Calculated properties

Calculations on Rb3CoH6 (Fm-3m, no. 225) (+2.4% biaxial strain in the (111) plane, other dimensions held) with DFT (r2SCAN) yield an optical transition energy (median) of 6.776 eV, a strain energy of 2.795 meV per atom and an average in-plane stress (tensile positive) of 1.306 GPa.